DFT results

Crystal & Space group & Functional & Net magnetic moment [μB/atom] \\
\hline
VMoF$_6$ (vanadium molybdenum fluoride) & P4/mmm & MS1 & 0.62 \\